Computed values

r2SCAN+SOC run on orthorhombic InPt₂Ca₂ (Immm) finished: heat of formation = -0.9 eV per atom
r2SCAN run on monoclinic Ge₃SiC (Cm) finished: heat of formation = 0.3 eV per atom
HSE06 run on orthorhombic Cu₂InRh (Pmm2) finished: heat of formation = -0.1 eV per atom
r2SCAN run on NaHfPO5 (C2/c) (remark: doubtful: two programs disagree under PBEsol) finished: heat of formation = -3.1 eV per atom
rev-vdW-DF2 run on PbCdSe2 (Pmmn) finished: heat of formation = -0.4 eV per atom
HSE06 run on orthorhombic Ag₄Pt₃Sr₂ (Fmmm) finished: heat of formation = -0.5 eV per atom
PET-OMAD-S (machine-learned potential) run on monoclinic Cs₂Se₅ (C2/m) finished: heat of formation = -0.6 eV per atom
SOGGA run on cubic InPtNiRu (F-43m) finished: heat of formation = 0.1 eV per atom
PBEsol run on tetragonal Ag₂Ni₅Zr (I4/mmm) finished: heat of formation = -0.1 eV per atom
PBEsol run on tetragonal Cu₆CoNb₂Ti (P4mm) finished: heat of formation = 0.0 eV per atom
BEEF-vdW run on tetragonal NiCo₂W (P4/mmm) finished: heat of formation = 0.0 eV per atom
PET-OMat-S (machine-learned potential) run on monoclinic In₆AgCuNi₄ (P2/m) finished: heat of formation = -0.1 eV per atom
PBEsol run on GaInO3 (R3m) finished: heat of formation = -1.5 eV per atom
PET-MAD-S 1.6 (machine-learned potential) run on orthorhombic Zn₃Hg₂PbSe₆ (Pmm2) finished: heat of formation = -0.6 eV per atom
LDA run on trigonal MgSr₂Te₃ (P-3m1) finished: heat of formation = -1.4 eV per atom
r2SCAN run on monoclinic PbHgCu₂SeTe₃ (Cm) finished: heat of formation = -0.2 eV per atom
optB86b-vdW run on tetragonal Pt₈Ge (I4/mmm) finished: heat of formation = -0.1 eV per atom
MACE-MPA-0 (machine-learned potential) run on rhombohedral La₂CaSiO₆ (R-3) finished: heat of formation = -3.3 eV per atom
r2SCAN run on tetragonal Ni₂YGe₂ (I4/mmm) finished: heat of formation = -0.7 eV per atom
SevenNet-0 (machine-learned potential) run on monoclinic NbAlCa₂O₆ (C2/m) finished: heat of formation = -3.0 eV per atom
r2SCAN run on tetragonal ZrHf₄C₄ (I4/m) finished: heat of formation = -1.1 eV per atom
HSE06 run on orthorhombic Ba₃SiF₂ (Immm) (remark: doubtful: it includes the strain energy of another functional's geometry) finished: heat of formation = -2.0 eV per atom
PET-MAD-S 1.6 (machine-learned potential) run on tetragonal Mg₂CdTi (P4/mmm) finished: heat of formation = 0.1 eV per atom
MACE-MPA-0 (machine-learned potential) run on trigonal Pt₃ZrSe₆Te₂ (P3m1) (remark: doubtful: it includes the strain energy of another functional's geometry) finished: heat of formation = -0.6 eV per atom